Calculated properties

* Au2Mg2La3Si4 in #71: r²SCAN principal EFG component Vzz at the Au site 29.4 ×10²¹ V/m², quadrupole asymmetry parameter for gold 0.31
* Ir3NiLa2 in #166, 193Ir Mössbauer spectrum: r²SCAN nuclear quadrupole splitting of Ir -4.47 mm/s, principal EFG component Vzz at the Ir site -28.1 ×10²¹ V/m², quadrupole asymmetry parameter for iridium 0.44